Calculated properties

formula; case; functional; remark; result
bare silicon (001) surface with a 2×1 reconstruction; band of the wag of AsH2 bonded to Si (one mode per cell) at the reacting site after the step AsH3(g) → AsH2* + H* (at the two atoms of one dimer (bare Si and bare Si)), 2.4 nm² per periodic cell; rev-vdW-DF2; "not checked against measurements; the product may have lower forms"; infrared intensity (per cell, field normal to the surface) 4.7 km/mol
porous OSG (SiCOH) with CH3/Si = 2/3 (Si27C18O45H54 cell); one HCl molecule, bottleneck geometry for a single cell: centre to nearest atom of the empty glass 3.03 Å, shortest guest–glass separation H···H 2.36 Å; transition-state theory on r²SCAN+rVV10; "not checked against measurements; the glass is a bond-switching model; may hold only below about 10^5 Pa; the gas only turns or shifts at the saddle; the top is approximate, as no saddle converged; uncertain by an order of magnitude or more; a real film may be far more permeable"; log10 of the permeability in mol/(m s Pa) (that cell's, dilute gas, 25 °C) -10.2